Computed values

1. InScNAs (space group P3m1): PBE E_f -0.57 eV per atom
2. ordered Zr0.25Ti0.75Si2 (space group Amm2), -1.5% [100] uniaxial strain: r2SCAN cell parameter a 7.069 angstrom, b lattice parameter 3.590 angstrom, c 13.94 angstrom, mass density 4.313 g/cm3, average nearest-neighbor distance 2.492 angstrom, shortest Si nearest-neighbour distance 2.354 angstrom
3. ordered Hf1.5Zr1.5C2 (space group P3m1): PBEsol N(E) within ~0.2 eV of EF 0.213 states/eV per atom
4. GeF4 (space group I4/mmm): PBE+D3(BJ) static dielectric constant κ 16.8